| formula | system | method | remark | d(Si–O) between the attacked atom and the O from the molecule [Å] |
|---|---|---|---|---|
| hydrogenated a-SiCN containing 39 atom % H (Si<sub>36</sub>N<sub>22</sub>C<sub>28</sub>H<sub>54</sub> supercell) | reaction Si-H + CH3OH → Si-OCH3 + H2 of one molecule with one Si-H bond, at one 1.5 Å bond picked as typical, with the attacked Si bonded to 1 H, 1 N and 2 C, and the leaving H to 1 Si, in the product | r2SCAN+rVV10 | the glass is a bond-switching model | 1.66 |